DFT results

* bare (110) face of tungsten, reaction HfI4 → HfI3* + I* at a full inhibitor layer of aniline (bound by aniline → C6H6N* + ½ H2; 2.7 per nm²), 1.48 nm² supercell, gas pressure 10 Pa: transition-state theory on rev-vdW-DF2//r2SCAN+rVV10 (remark: not checked against measurements; a higher saddle may lie on the way; the product can fall back, so it assumes a further step that takes 1 s; with estimated vibrations) log10 of the net rate per site in s⁻¹ at 150 °C, for this reaction in the absence of competing ones 0.4, log10 of the net rate per site in s⁻¹ at 250 °C, for this reaction in the absence of competing ones -2.4, log10 of the net rate per site in s⁻¹ at 350 °C, for this reaction in the absence of competing ones -4.3
* amorphous SiO2 with 4.1 OH per 100 Å² of surface, bis(1-dimethylamino-2-propoxo)nickel adsorbed, surface cell area 1.45 nm²: transition-state theory on ωB97M-V//r2SCAN+rVV10 (remark: not checked against measurements; one patch of a glass that a learned potential made; the slab has a lower form) activation energy for molecular desorption from the Arrhenius equation at 250 °C 1.90 eV, lg(k_des/s⁻¹), molecular desorption, T = 150 °C -3.6, lg(k_des/s⁻¹), molecular desorption, T = 250 °C 0.8, lg(k_des/s⁻¹), molecular desorption, T = 350 °C 3.7, lg(k_des/s⁻¹), molecular desorption, T = 450 °C 5.8
* amorphous HfO2 with 6.7 OH per 100 Å² of surface, tetrakis(dimethylamido)hafnium adsorbed on a full inhibitor layer of dichlorodimethylsilane (bound by SiMe2Cl2 + H* → SiC2H6Cl* + HCl; 3.3 per nm²), less one molecule per cell,, surface cell area 1.19 nm²: optB88-vdW//r2SCAN+rVV10 (remark: not checked against measurements; one patch of a glass that a learned potential made) adsorption energy for molecular (undissociated) adsorption, negative if favorable -0.99 eV
* bare Cu(111), reaction [C5H4N]* + Ru(PhEt)(Et-chd) → [C5H4N]Ru(PhEt)* + Et-chd (Ru(PhEt)(Et-chd) = (1-ethyl-1,4-cyclohexadiene)(ethylbenzene)ruthenium) at a full inhibitor layer of pyridine (bound by pyridine → C5H4N* + ½ H2; 4.7 per nm²), 1.48 nm² cell, gas at 10 Pa: transition-state theory on optB88-vdW//r2SCAN+rVV10 (remark: not checked against measurements; a surface atom is drawn up, over an unknown barrier; from a constrained structure, not a true saddle; the final products' energy is unknown; with estimated vibrations) log10 of the net rate per site in s⁻¹ at 150 °C, for this reaction in the absence of competing ones -27.9, log10 of the net rate per site in s⁻¹ at 250 °C, for this reaction in the absence of competing ones -22.4, log10 of the net rate per site in s⁻¹ at 350 °C, for this reaction in the absence of competing ones -18.7